Q: What does r²SCAN+rVV10 give for polar orthorhombic (Pca21) Hf0.5Zr0.5O2 with Mg on 6.25% of the cation sites and compensating vacancies on 3.12% of the O sites ((001) film at -2% biaxial strain, one quasi-random Hf15Zr15Mg2O62 cell, uniform polarization reversal through the tetragonal structure)?
A: The average anion displacement during polarization switching, measured against the cations is 0.504 Å and the effective charge of an anion over its travel is -2.05 e.